{"compound": "diffusion of the pair of substitutional Mo and a vacancy on Ni sites along the Σ3 (111)[1-10] symmetric tilt grain boundary in CsCl-type NiAl", "method": "RPBE", "remark": "not checked against measurements", "defect formation energy at the boundary minus that of the same defect in bulk NiAl [eV]": -0.50}
{"compound": "diffusion of the interstitial C along the coincidence interface of NiAl(110) with Ru(0001)", "system": "matched at 8:15 surface cells, rotated by 30°, Ru strained by -0.2% and -2.2%", "method": "RPBE", "remark": "the same calculation in r2SCAN missed its lab check; an idealized interface", "defect formation energy at the boundary minus that of the same defect in bulk NiAl [eV]": -2.21}